Calculated properties

## Y4ZnAl3 (P4/mmm)
MACE-MPA-0 (machine-learned potential) results
E_form: -0.4 eV atom⁻¹